Within r2SCAN+rVV10, a film of hexagonal KSnAs(10-10) on zinc-blende ZnTe(100), fit 2 is found to have an interfacial work of separation of 0.559 J m⁻², a shortest interfacial contact distance of 2.42 Å and a dipole potential step across the interface of -0.691 eV.
Within r2SCAN+rVV10, the 2D heterostructure ScOBr/arsenene is found to have an interlayer binding energy of 9.61 meV/Å², a vertical distance between the layers of 3.65 Å and an interlayer dipole step of -0.0741 eV.
Within r2SCAN+rVV10 with HSE06 band edges, X1-La2SiO5(010) on rock-salt TbN(100) (remark: 4f levels left out) is found to have a barrier height for holes going from La2SiO5 to TbN of -3.32 eV and a barrier height for electrons going from TbN to La2SiO5 of 2.19 eV.
Within r2SCAN+rVV10, the Au(100)/1L-TiS3 contact is found to have an ideal work of separation (unrelaxed) of 0.699 J m⁻², a vertical distance between the monolayer and the surface of 2.71 Å, a work function Φ of the contact of 5.15 eV and an E_vac(with sheet) − E_vac(without sheet) of -0.166 eV.
4H SiC(11-20) on cubic SrO(100) was studied in r2SCAN+rVV10 with HSE06 band edges, where its barrier height for holes going from SiC to SrO equals 3.72 eV and its barrier height for electrons going from SrO to SiC equals 2.09 eV.
Within r2SCAN+rVV10, a film of cubic ZrRu(110) on tetragonal Zr2Ni(110), fit 4 is found to have an interfacial work of separation of 3.86 J m⁻², a shortest interfacial contact distance of 2.66 Å and a ΔΦ (ZrRu relative to Zr2Ni) of 0.792 eV.
Within r2SCAN+rVV10, YOI on HfNI is found to have an interlayer binding energy of 12.6 meV/Å², a vertical distance between the layers of 3.88 Å and an interlayer dipole step of -0.00886 eV.
Within r2SCAN+rVV10, a film of cubic CdSe(110) on rhombohedral KErTe2(10-14) is found to have an interfacial work of separation of 0.572 J m⁻², a shortest interfacial contact distance of 2.88 Å and a dipole potential step across the interface of 0.790 eV.